Calculated properties

Crystal  Symmetry  Case  Functional  Outward shift δz of outer In atoms with respect to mid-slab [Å]
rhombohedral In₆O₁₂Sb  R3̄, no. 148  (213̄4) face, InO₃ termination above In₄SbO₆  r2SCAN meta-GGA  -0.19